Calculated properties

| formula | case | theory | remark | result |
|---|---|---|---|---|
| reaction SiH3N(CH3)2* → SiH2N(CH3)2* + H* on Si-terminated PtSi(011) (axes b < a < c) precovered with 3.8 CH3 per nm² | 1.58 nm² cell | harmonic transition-state theory on optB88-vdW//rev-vdW-DF2 | the same calculation in rev-vdW-DF2 missed its lab check on clean surfaces' barriers; may be too fast, as any rise to the separated fragments isn't counted | log₁₀ of the forward rate constant kf (s⁻¹) at 200 °C 7.5; log₁₀ of the forward rate constant kf (s⁻¹) at 300 °C 8.3; log₁₀ of the forward rate constant kf (s⁻¹) at 400 °C 8.9 |
| (101) face of α-cristobalite SiO2 carrying 4.9 NH2 per nm² | etch step (*O)SiF3 + HF(g) + H2O(g) → *OH + H2O(g) + SiF4(g) (HF breaking the last Si-O back bond, with H2O as the proton's relay; once the site has reacted with 2 HF), 1.63 nm² cell | HSE06-D3(BJ)//r²SCAN+rVV10 with a CCSD(T) cluster correction | r2SCAN+rVV10 missed its lab check on barriers; a higher saddle may lie on the way; a lower path may exist; a proton is already shared or passed in the adsorbed state; the saddle covers only a later part of the step; the surface is metastable, as it has a lower form | activation energy from the adsorbed state 0.94 eV |